Simulation summary

r2SCAN ΔSCF on r2SCAN+rVV10 geometries predicts that a surface Cu atom (bonded to H and 9 Cu, and to Si of the adsorbate; 0.1 Å above the adsorbate-free surface's top heavy atom) beside the adsorbed product of the step SiH2Cl2 → SiH2Cl* + Cl* on pristine copper (111) substrate (adsorbate coverage of 1.14 per nm²) (remark: its lab check passed, but had no case like this; the product may have lower forms) has a core-level Cu 2p3/2 binding energy (from the Fermi level, calibrated to one measured line) of 933.06 eV, a core-level Cu 2p3/2 binding-energy shift (relative to the substrate's own line) of 0.25 eV, an initial-state part of the Cu 2p3/2 shift (relative to the substrate's own line) of 0.31 eV and a final-state (screening) part of the Cu 2p3/2 shift (relative to the substrate's own line) of -0.06 eV.